Calculated properties

the aqueous oxidation of the Si-H bond of Si(SiH3)2(OH)-H (a cluster model of silicon) by H2O2, 3 further explicit waters, etchant at 1 mol/L, multistep oxidation / ωB97M-V/SMD//B3LYP-D4 (remark: this method missed its lab check) / TS1 electronic energy relative to infinitely separated reactants (Si-O bond forming, H transferring) 18.0 kJ mol⁻¹ / electronic energy of INT (adduct) relative to infinitely separated reactants 17.1 kJ mol⁻¹ / TS2 electronic energy relative to separated reactants (H-O forms, Si-H breaks, O-O breaks, H transfer) 68.4 kJ mol⁻¹
water attack on cluster-modeled InP (In(OH)2(H2O)-PH2) with In-P bond rupture in aqueous solution, no extra explicit waters, [etchant] = 1 mol/L, by hydrolysis / ωB97M-V/SMD//B3LYP-D4 (remark: this method missed its lab check; includes the metal's uptake of water; the metal may hold too few waters) / electronic energy of the first transition state relative to the separated reactants (2 H transfers) 85.6 kJ/mol / electronic energy of the intermediate relative to the separated reactants (with the bond whole and no new group other than water on the metal) 16.5 kJ/mol / electronic energy of the second saddle point (In-P breaking) relative to the separated-reactant asymptote 32.1 kJ mol⁻¹
the aqueous cleavage of the Zr-O bond of Zr(OH)2F-OZr(OH)3 (a cluster model of ZrO2) by HF, 3 further explicit waters, etchant at 1 mol/L, a path on which the metal first binds the new group / ωB97M-V/SMD//B3LYP-D4 (remark: this method missed its lab check; includes the metal's uptake of water; the metal may hold too few waters; forms with a further bridge, which can be much lower, were left out) / electronic energy change from the separated reactants to the first transition state (forming the Zr-F bond) -131.0 kJ mol⁻¹ / electronic energy of INT1 (scissile bond intact, new group other than water bound to the metal) relative to the isolated reactants -202.2 kJ mol⁻¹ / electronic energy change from the isolated reactants to transition state 2 (2 transfers of hydrogen) -134.7 kJ mol⁻¹ / electronic energy of the second reaction intermediate referenced to the free reactants (before bond cleavage, metal bearing a new non-water ligand) -199.7 kJ mol⁻¹ / electronic energy of TS3 (Zr-O bond cleavage) relative to the separated reactants -147.4 kJ mol⁻¹
the aqueous cleavage of the Si-O bond of Si(CH3)(OH)2-OSiH3 (a cluster model of a low-k organosilicate) by H3PO4 with H3O⁺, 3 further explicit waters, etchant at 1 mol/L, its parts already together, associative path / ωB97M-V/SMD//B3LYP-D4 (remark: this method missed its lab check) / TS1 electronic energy relative to infinitely separated reactants (Si-O bond forming, H transferring) -2.8 kJ mol⁻¹ / electronic energy of INT (adduct) relative to infinitely separated reactants -6.2 kJ mol⁻¹ / ΔE(TS2, Si–O cleavage + H transfer) vs. separated reactants 7.9 kJ mol⁻¹ / electronic energy ΔE of the product complex referenced to the free reactants -39.3 kJ mol⁻¹
aqueous cleavage of the Sn-O bond of Sn(CH3)(OH)2-OSn(OH)2CH3 (a cluster model of a tin-oxo resist) by H2O2 (keeping its O-O bond), pathway with the entering group first bound to the metal, at 1 M etchant with 3 more explicit waters / ωB97M-V/SMD//B3LYP-D4 (remark: this method missed its lab check; includes the metal's uptake of water; the metal may hold too few waters; forms with a further bridge, which can be much lower, were left out) / electronic energy change from the separated reactants to the first transition state (forming the Sn-O bond) -65.6 kJ mol⁻¹ / electronic energy of INT1 (scissile bond intact, new group other than water bound to the metal) relative to the isolated reactants -72.2 kJ mol⁻¹ / electronic energy change from the isolated reactants to transition state 2 (hydrogen transfer) -63.4 kJ mol⁻¹ / electronic energy of the second reaction intermediate referenced to the free reactants (before bond cleavage, metal bearing a new non-water ligand) -87.0 kJ mol⁻¹ / electronic energy of TS3 (Sn-O bond cleavage) relative to the separated reactants -66.1 kJ mol⁻¹
Si-H bond of Si(SiH3)2F-H, a cluster model of Si, cleaved in water by OH⁻ with N(CH3)4⁺, 3 extra explicit H2O, [preassociated etchant] = 1 M, associative mechanism / ωB97M-V/SMD//B3LYP-D4 (remark: this method missed its lab check; no saddle was found, so a constrained structure stands in for it) / TS1 electronic energy relative to infinitely separated reactants (Si-O bond forming, H transferring) -27.1 kJ mol⁻¹